Calculated properties

CuLiBr2 (I-42d, No. 122) / r²SCAN / V/N: 23.7 A^3/atom